Computed values

Formula	Symmetry	Functional	Result
Cu1 Mn1 Ni1 Pt1	F-43m	r2SCAN	minimum manganese–nickel bond distance d_min 2.56 Å; minimum manganese–platinum bond distance d_min 2.56 Å; minimum nickel–copper bond distance d_min 2.56 Å
La2CoNi3Sb4	P-4m2	r2SCAN	minimum nickel–antimony bond distance d_min 2.53 Å; minimum cobalt–antimony bond distance d_min 2.60 Å; minimum lanthanum–cobalt bond distance d_min 3.30 Å
Al1 Mn2 Pt9	P4/mmm	r2SCAN	minimum platinum–aluminum bond distance d_min 2.74 Å; closest Pt–Pt contact distance 2.74 Å; minimum manganese–platinum bond distance d_min 2.76 Å
NaBa2CeF8	I-4m2	r2SCAN+U	minimum cerium–fluorine bond distance d_min 2.43 Å; minimum sodium–fluorine bond distance d_min 2.59 Å; minimum barium–fluorine bond distance d_min 2.64 Å
Ge2 In3 La3 Ru1	P-62m	r2SCAN	minimum ruthenium–indium bond distance d_min 2.88 Å; minimum indium–germanium bond distance d_min 2.95 Å; minimum lanthanum–ruthenium bond distance d_min 3.01 Å
Cs3 F12 Sr4	Im-3	r2SCAN	minimum strontium–fluorine bond distance d_min 2.40 Å; minimum cesium–fluorine bond distance d_min 3.15 Å
I6 Mn1 Na2 Tl1	R3	r2SCAN+U+rVV10	minimum manganese–iodine bond distance d_min 2.88 Å; minimum sodium–iodine bond distance d_min 3.12 Å; minimum thallium–iodine bond distance d_min 3.15 Å
F6 Na1 Ni1 Sc1	P-31c	r2SCAN+U	minimum nickel–fluorine bond distance d_min 2.01 Å; minimum scandium–fluorine bond distance d_min 2.02 Å; minimum sodium–fluorine bond distance d_min 2.33 Å
S8 Sr3 Y4	C2/m	r2SCAN+rVV10	minimum yttrium–sulfur bond distance d_min 2.73 Å; minimum strontium–sulfur bond distance d_min 2.85 Å
Bi1 Cu2 Li1 O4	P4/nmm	r2SCAN+U	minimum copper–oxygen bond distance d_min 1.95 Å; minimum lithium–oxygen bond distance d_min 1.96 Å; minimum bismuth–oxygen bond distance d_min 2.16 Å
Hf1 In1 Rh2	I4/mmm	r2SCAN	minimum rhodium–hafnium bond distance d_min 2.80 Å; minimum rhodium–indium bond distance d_min 2.80 Å
Au2 N1 Ni6 S1	R-3m	r2SCAN	minimum nickel–nitrogen bond distance d_min 1.86 Å; minimum nickel–sulfur bond distance d_min 2.09 Å; minimum nickel–gold bond distance d_min 2.74 Å